We ran DFT-r2SCAN on the 193Ir Mössbauer spectrum of RhIrPt2 (R3m) and found that its isomer shift at Ir nuclei with respect to a metallic Ir absorber is 0.10 mm/s.
When the 193Ir Mössbauer parameters of BaNiIrP$_{2}$ (No. 119) is calculated with DFT-r2SCAN, the isomer shift at Ir nuclei with respect to a metallic Ir absorber is 0.23 mm/s.